Relaxed structures from a DFT study of an Al vacancy near the interface of Al2O3 on Al0.25Ga0.75N(0001)

They can include metastable forms and reference structures, such as a clean host or a free molecule. Learned potentials proposed many of the starting structures, and made any amorphous part.

A periodic cell (Al141Ga112H8N150O158, charge +2, net moment 1 μB), relaxed in HSE06:
569
Lattice="11.037 11.47 0 -11.92 11.47 0 -0.3357 -0.4538 23.5157" pbc="T T T"
N -8.424 12.358 0.019
N 3.052 12.38 0.002
N 5.14 14.666 0.032
N 2.53 4.002 0.122
N -0.531 4.801 0.114
N -3.631 5.508 0.074
N 0.796 10.099 0.08
N 8.288 13.88 0.148
N -6.339 14.647 0.055
N 2.092 15.484 0.104
N -0.967 16.263 0.114
N -4.074 16.963 0.075
N 0.365 21.565 0.063
N 0.361 1.688 0.2
N 4.716 6.28 0.2
N -4.55 8.601 0.198
N 6.941 8.588 0.184
N -0.089 13.143 0.221
N -3.193 13.869 0.164
N 4.274 17.769 0.206
N 1.715 7.087 0.3
N -7.526 9.335 0.255
N 3.95 9.336 0.326
N 9.122 10.925 0.323
N -5.374 11.636 0.333
N 6.11 11.651 0.291
N 1.299 18.558 0.277
N -1.87 19.311 0.323
N -1.426 7.856 0.354
N -2.347 10.928 0.358
Ga -0.999 3.011 0.741
Ga 2.525 10.686 0.715
Al -6.741 12.925 0.729
Al 4.742 12.952 0.706
Ga -9.732 13.647 0.718
Ga 1.733 13.678 0.711
Ga -4.567 15.185 0.686
Ga 6.909 15.202 0.678
Ga 1.212 5.245 0.8
Ga -1.907 6.007 0.811
Ga -4.939 6.772 0.782
Al 3.474 7.528 0.8
Al 5.728 9.861 0.802
Ga -8.907 10.625 0.756
Ga -1.441 14.478 0.756
Ga -7.598 15.921 0.759
Ga 3.879 15.944 0.761
Ga 0.783 16.733 0.796
Ga -2.342 17.467 0.802
Ga -5.373 18.228 0.766
Al 3.049 19.05 0.845
Ga -0.076 19.826 0.844
Ga -0.954 22.814 0.799
Ga 0.352 8.377 0.891
Ga -2.812 9.101 0.916
Ga 8.693 9.096 0.886
Al -5.811 9.839 0.866
Ga -0.515 11.34 0.859
Al -3.629 12.192 0.899
Al 7.859 12.204 0.866
N 4.751 12.879 2.636
N -0.959 2.977 2.7
N 4.312 4.496 2.732
N -4.954 6.809 2.74
N 6.517 6.803 2.736
N 3.394 7.561 2.735
N 5.689 9.905 2.729
N -8.927 10.672 2.721
N 2.563 10.711 2.724
N 10.95 11.377 2.746
N 7.808 12.161 2.749
N -6.744 12.864 2.679
N -9.765 13.642 2.701
N 1.7 13.662 2.668
N -1.404 14.438 2.713
N -4.522 15.196 2.694
N 6.962 15.211 2.68
N 3.873 15.969 2.721
N 0.792 16.785 2.749
N 2.956 19.038 2.733
N 1.239 5.309 2.761
N -1.859 6.03 2.772
N -2.748 9.1 2.836
N 8.73 9.095 2.81
Ga 3.879 9.392 2.849
N -5.816 9.895 2.754
N -0.479 11.346 2.829
N -3.66 12.149 2.781
N -2.312 17.486 2.761
N -0.049 19.785 2.788
N 0.415 8.349 2.857
Ga 0.365 1.701 3.347
Ga 2.544 3.971 3.337
Ga 4.762 6.274 3.331
Ga -7.611 9.369 3.346
Al -5.408 11.651 3.343
Al 6.066 11.693 3.303
Al -8.475 12.399 3.333
Ga 8.294 13.963 3.333
Ga -6.278 14.658 3.311
Ga 5.199 14.682 3.315
Ga 2.104 15.459 3.342
Ga 4.309 17.761 3.349
Ga -0.537 4.749 3.372
Ga -3.649 5.515 3.354
Al 1.663 7.041 3.371
Ga -1.412 7.819 3.393
Ga -4.527 8.585 3.412
Ga 6.974 8.569 3.371
Ga -2.293 10.89 3.422
Ga 9.17 10.899 3.377
Al 3.02 12.473 3.354
Ga -0.062 13.181 3.365
Ga -3.179 13.947 3.36
Ga -0.966 16.22 3.376
Ga -4.083 16.967 3.351
Al 1.24 18.521 3.369
Ga -1.84 19.274 3.369
Ga 0.37 21.59 3.391
Ga 0.898 10.137 3.502
N -5.383 11.648 5.246
N 6.085 11.678 5.208
N 3.002 12.587 5.162
N 0.31 1.725 5.309
N -2.693 2.494 5.298
N 2.539 3.972 5.297
N -0.569 4.703 5.338
N -3.663 5.561 5.31
N -6.684 6.328 5.307
N 4.776 6.339 5.301
N 1.627 7.007 5.275
N -1.44 7.845 5.348
N 6.991 8.563 5.335
N -7.639 9.393 5.299
N -10.658 10.135 5.339
N 9.167 10.843 5.339
N -8.512 12.367 5.254
N -0.128 13.201 5.322
N -3.137 13.949 5.321
N -6.273 14.683 5.275
N 5.233 14.719 5.271
N 2.082 15.506 5.289
N -1.004 16.184 5.338
N -4.126 17.023 5.309
N 1.217 18.526 5.269
N -1.881 19.304 5.324
N -4.483 8.571 5.365
N -2.249 10.835 5.377
N 0.993 10.108 5.595
Ga 2.095 2.174 5.946
Al -0.979 2.953 5.946
Ga -4.065 3.753 5.913
Ga -1.89 6.023 5.931
Al -4.954 6.813 5.91
Al 6.527 6.803 5.918
Ga -8.053 7.586 5.911
Ga -5.849 9.869 5.917
Al -8.928 10.63 5.923
Ga -3.62 12.15 5.932
Ga 7.882 12.197 5.912
Ga -6.739 12.887 5.9
Ga 4.681 12.932 5.858
Ga 1.68 13.684 5.898
Ga -4.503 15.201 5.918
Ga -7.602 15.926 5.893
Ga 3.87 15.984 5.869
Ga 0.77 16.748 5.946
Ga -2.32 17.494 5.918
Ga -0.088 19.805 5.934
Al -3.137 20.553 5.924
Ga -0.084 -0.078 5.96
Ga 1.182 5.186 5.963
Ga 3.312 7.293 6.025
Ga 0.313 8.264 6.005
Al -2.745 9.092 5.952
Ga 5.96 9.996 5.995
Ga -0.497 11.44 6.036
Al -1.415 14.438 5.95
N 2.284 10.081 6.225
N 2.386 10.44 7.604
N 4.258 4.489 7.827
N -4.959 6.8 7.799
N 6.516 6.804 7.795
N -2.742 9.092 7.846
N 8.727 9.098 7.815
N 5.537 9.863 7.812
N -8.924 10.605 7.824
N -6.772 12.913 7.85
N 4.685 12.891 7.819
N 3.811 15.959 7.816
N -0.074 -0.055 7.916
N 2.046 2.221 7.922
N -0.996 2.893 7.856
N -4.059 3.684 7.867
N 1.234 5.208 7.93
N -1.885 5.99 7.869
N -8.059 7.62 7.866
N 3.407 7.576 7.872
N 0.298 8.261 7.926
N -5.906 9.875 7.864
N -3.653 12.176 7.889
N 7.817 12.164 7.867
N 1.579 13.7 7.896
N -1.439 14.38 7.861
N -4.496 15.172 7.869
N 0.792 16.702 7.924
N -2.318 17.485 7.859
N -0.109 19.788 7.882
N -0.541 11.425 7.968
Ga -6.738 6.291 8.41
Ga 4.772 6.261 8.444
Ga -4.541 8.61 8.447
Al 3.808 9.341 8.4
Ga 2.901 12.396 8.387
Ga -6.298 14.691 8.446
Ga 5.157 14.699 8.419
Al 0.318 1.682 8.548
Al -2.747 2.442 8.462
Al 2.56 3.953 8.491
Ga -0.6 4.7 8.521
Ga -3.667 5.508 8.474
Ga -1.48 7.761 8.538
Ga 6.957 8.592 8.454
Al -7.635 9.374 8.469
Ga -10.679 10.092 8.539
Ga -2.33 10.885 8.526
Ga 9.183 10.884 8.501
Ga -5.436 11.657 8.507
Ga 6.03 11.688 8.499
Ga -8.534 12.383 8.514
Al -3.184 13.919 8.465
Al 2.112 15.441 8.463
Ga -1.024 16.192 8.506
Ga -4.081 16.984 8.473
Ga 1.227 18.524 8.507
Ga -1.869 19.26 8.507
Ga 1.624 7.018 8.559
Ga 0.682 10.05 8.567
Al -0.136 13.171 8.557
N -2.718 2.452 10.342
N -6.726 6.267 10.331
N 4.753 6.275 10.343
N 3.815 9.414 10.288
N -3.16 13.939 10.345
N 2.64 3.973 10.395
N -3.688 5.521 10.421
N -4.561 8.689 10.378
N 6.91 8.701 10.364
N -7.639 9.409 10.364
N 9.198 10.879 10.442
N 5.993 11.665 10.433
N 2.891 12.323 10.379
N -6.33 14.74 10.376
N 5.14 14.724 10.355
N 2.195 15.437 10.376
N -4.125 17.009 10.416
N -1.876 19.231 10.448
N 0.291 1.675 10.496
N -0.62 4.687 10.484
N 1.674 7.015 10.501
N -1.446 7.744 10.474
N -10.641 10.039 10.501
N 0.817 10.027 10.498
N -2.291 10.876 10.467
N -5.475 11.673 10.465
N -8.564 12.357 10.48
N -0.161 13.147 10.499
N -1.061 16.169 10.475
N 1.239 18.493 10.479
Ga -4.097 3.698 10.911
Ga 1.216 5.178 10.911
Ga -4.528 15.185 10.924
Ga 0.782 16.663 10.887
Al 4.369 4.551 11.002
Ga -4.995 6.856 10.966
Ga 6.492 6.862 10.974
Ga -7.995 7.591 10.97
Ga 3.476 7.597 10.968
Ga -2.76 9.1 11.022
Ga 8.734 9.107 11.006
Al -5.903 9.903 10.992
Al 5.558 9.909 10.966
Ga -6.81 12.979 11.034
Ga 4.642 12.968 10.982
Ga 1.626 13.686 11.037
Al -1.481 14.405 11.047
Al 3.924 16.019 10.98
Ga 2.072 2.217 11.077
Al -1.038 2.918 11.052
Al -8.937 10.594 11.114
Al 2.522 10.594 11.081
Ga 7.817 12.144 11.058
Ga -3.662 12.161 11.07
Ga -0.113 19.72 11.147
Ga -1.967 5.993 11.191
Ga 0.307 8.238 11.17
Ga -11.991 11.278 11.187
Ga -0.531 11.287 11.198
Ga -2.393 17.481 11.177
H 7.808 12.132 12.596
H -3.629 12.195 12.608
O 1.148 4.981 12.733
O -4.883 7.343 12.727
O 6.597 7.373 12.721
O -6.157 9.906 12.731
O 5.281 9.92 12.697
O 6.88 14.815 12.737
O 4.284 16.211 12.746
O 0.711 16.449 12.715
O -7.599 7.475 12.768
O 3.873 7.494 12.759
O -2.417 8.946 12.835
O -7.193 13.499 12.844
O 4.273 13.462 12.806
O -4.595 14.839 12.752
O -7.187 16.239 12.757
O -2.854 20.431 12.82
O -1.088 2.971 12.873
O -8.895 10.783 12.907
O 2.566 10.783 12.864
O -1.526 14.444 12.868
O 1.868 2.422 12.993
O -2.484 6.1 13.019
O -0.256 10.709 12.988
O 1.427 13.877 12.966
O -2.929 17.585 13.003
O -0.212 19.334 13.043
O -0.689 22.195 12.989
O 0.229 7.86 13.054
Al -3.33 7.635 13.569
Al 5.238 14.822 13.616
Al -6.235 14.851 13.637
Al -3.762 19.123 13.564
Al 0.498 3.553 13.678
Al -6.159 8.294 13.698
Al 5.316 8.321 13.691
Al 0.064 15.021 13.659
Al -2.741 2.852 13.76
Al 3.995 6.056 13.794
Al 0.834 6.363 13.8
Al -7.322 10.736 13.842
Al 4.128 10.767 13.83
Al -3.175 14.317 13.756
Al 3.557 17.506 13.789
Al 0.396 17.832 13.782
Al -0.916 9.173 13.967
Al -8.601 13.627 13.99
Al 2.872 13.606 13.962
Al -1.342 20.658 13.951
Al -10.34 11.145 14.19
Al 1.125 11.132 14.179
O -0.368 5.345 14.605
O 2.416 6.172 14.647
O -3.223 12.746 14.626
O 8.259 12.74 14.609
O -0.811 16.822 14.59
O 1.973 17.628 14.64
Al -2.145 5.702 14.809
O -4.511 8.557 14.758
O 6.965 8.577 14.75
O -6.369 11.871 14.816
O 5.119 11.874 14.806
O 3.716 14.949 14.835
O -7.766 14.991 14.849
Al -2.589 17.176 14.793
O -6.373 6.773 14.912
O 5.102 6.805 14.905
O -7.234 9.304 14.871
O 4.235 9.327 14.853
O -1.872 7.599 14.992
O -8.809 12.143 14.99
O 2.686 12.105 14.951
O -2.897 15.428 15.05
O -2.33 19.073 14.983
O 0.451 0.793 15.073
O -2.453 3.953 15.059
O 0.744 9.63 15.12
O -2.001 10.191 15.123
O 9.485 10.194 15.115
O 0.01 12.256 15.069
O -5.22 14.379 15.083
O 6.268 14.374 15.067
O 0.303 21.106 15.118
Al -1.747 11.912 15.265
Al 9.735 11.916 15.259
O 0.846 3.347 15.407
Al 6.62 12.547 15.43
Al -4.868 12.55 15.438
O 0.402 14.811 15.389
O -3.95 5.853 15.536
O -4.402 17.326 15.525
Al -3.472 9.54 15.846
Al 8.017 9.544 15.839
Al -4.968 7.235 16.01
Al 6.514 7.247 16.002
Al -3.976 4.135 16.181
Al -4.414 15.611 16.182
Al -0.113 4.741 16.337
Al 4.096 12.216 16.349
Al -0.558 16.208 16.321
Al 2.367 6.349 16.42
O -4.204 11.01 16.411
O 7.283 11.011 16.407
Al -7.395 12.219 16.357
Al 1.923 17.811 16.412
Al 4.033 9.031 16.541
Al 0.554 1.928 16.563
Al -7.446 9.026 16.561
Al 0.112 13.397 16.559
Al -7.564 15.324 16.592
Al 3.912 15.311 16.577
O -8.959 8.093 16.729
O 2.524 8.1 16.727
O -1.166 1.293 16.777
O -1.725 5.693 16.827
Al 0.994 9.101 16.774
O -1.602 12.754 16.782
O -2.172 17.16 16.812
Al 0.549 20.568 16.769
O 0.751 6.142 16.865
Al -1.828 7.474 16.914
O 0.305 17.607 16.856
Al -2.276 18.939 16.91
O -3.485 8.171 16.982
O -5.761 12.805 17.037
O 5.723 12.804 17.029
O -3.934 19.643 16.976
O -8.1 13.73 17.135
O 3.377 13.715 17.127
O -6.162 7.946 17.225
O 5.309 7.95 17.219
O -5.987 15.888 17.231
O 5.489 15.874 17.218
O 3.277 5.115 17.296
O -0.665 8.775 17.308
O -7.519 10.659 17.302
O 3.961 10.656 17.297
O 2.832 16.569 17.277
O -1.114 20.242 17.3
O -0.638 14.881 17.549
O -0.202 3.417 17.563
O -2.986 3.706 17.671
O -3.425 15.173 17.666
Al -4.752 11.756 17.933
Al 6.73 11.755 17.929
Al -1.866 2.388 17.955
O -10.406 12.804 18.009
O 1.077 12.795 18.003
Al -2.305 13.853 17.954
O -9.914 9.801 18.357
O 1.571 9.799 18.367
Al -2.396 5.246 18.562
Al -2.835 16.712 18.556
O -3.427 12.572 18.654
O 8.051 12.572 18.65
Al -8.665 13.7 18.809
Al 2.825 13.701 18.809
O -1.743 7.12 18.871
Al -6.404 7.59 18.949
Al 5.061 7.586 18.937
O -2.194 18.577 18.86
Al -1.197 9.21 18.979
Al -6.03 16.015 19.048
Al 5.449 16.02 19.037
Al -1.634 20.682 18.973
O -5.572 10.712 19.097
O 5.904 10.704 19.087
Al -10.395 11.381 19.102
Al 1.08 11.38 19.1
O 2.106 3.594 19.227
Al 2.923 5.223 19.245
O -2.789 10.019 19.234
O 8.688 10.014 19.225
Al -7.39 10.571 19.216
Al 4.087 10.565 19.207
O -0.63 10.923 19.19
O 1.67 15.061 19.218
Al 2.491 16.692 19.235
O -1.073 22.396 19.183
Al 0.276 3.362 19.343
O 4.648 5.926 19.322
O -7.735 8.734 19.265
O 3.74 8.732 19.285
Al -0.161 14.832 19.333
O 4.213 17.394 19.291
O 1.244 18.032 19.349
O 1.682 6.569 19.366
O -0.927 2.066 19.486
O -0.838 4.845 19.519
Al 1.944 8.37 19.542
O -8.522 11.995 19.475
O 2.963 11.989 19.48
O -1.362 13.532 19.481
O -7.135 14.667 19.532
O 4.349 14.668 19.522
O -1.277 16.308 19.498
Al 1.505 19.834 19.522
O -3.953 5.13 19.572
Al -2.071 11.862 19.572
Al 9.407 11.864 19.566
O -4.393 16.586 19.575
Al -0.185 6.579 19.706
Al -4.367 9.618 19.744
Al 7.109 9.603 19.725
Al -0.623 18.04 19.688
O -4.985 8.028 19.823
O 6.478 8.015 19.818
O 0.121 8.438 19.975
O -0.323 19.896 19.955
O -10.335 11.122 21.02
O 1.147 11.117 21.023
O 0.542 3.524 21.227
O 3.037 5.043 21.18
O -7.494 10.531 21.194
O 3.985 10.528 21.214
O -5.208 13.471 21.236
O 6.267 13.469 21.225
O 0.105 14.996 21.215
O 2.608 16.517 21.166
O -9.43 8.585 21.344
O -2.624 12 21.304
O 8.844 11.998 21.292
O 2.045 8.583 21.38
O -8.513 13.673 21.436
O 2.967 13.679 21.42
Al -6.699 14.322 21.407
Al 4.784 14.335 21.405
O -6.128 16.146 21.43
O 5.351 16.155 21.424
O -2.553 3.773 21.477
Al -3.893 5.054 21.509
O -0.661 6.296 21.473
O -4.236 9.682 21.517
O 7.234 9.67 21.499
Al -8.736 11.843 21.544
Al 2.744 11.855 21.527
O -2.989 15.233 21.482
Al -4.33 16.507 21.504
O -1.105 17.752 21.455
O -3.456 6.85 21.619
O -6.653 7.561 21.606
O 4.816 7.567 21.637
Al 0.463 9.52 21.628
O -3.903 18.305 21.607
O -1.896 20.662 21.628
Al 0.036 20.985 21.624
Al 2.237 3.553 21.745
Al -0.894 4.47 21.701
Al 6.629 7.985 21.743
O -1.451 9.201 21.652
Al 1.8 15.033 21.734
Al -1.329 15.93 21.705
Al 4.47 5.808 21.833
Al -4.853 7.998 21.764
Al -3.59 13.506 21.78
Al 7.886 13.513 21.764
Al -7.809 8.922 21.9
Al 3.666 8.928 21.919
Al 4.027 17.286 21.853
Al -1.848 7.464 22.036
Al -2.725 10.401 22.047
Al 8.75 10.392 22.015
Al -2.289 18.923 22.008
H 0.021 1.212 22.696
H -0.453 12.639 22.719
H 1.314 6.665 22.797
H -5.675 11.163 22.825
H 5.811 11.193 22.783
H 0.936 18.129 22.773
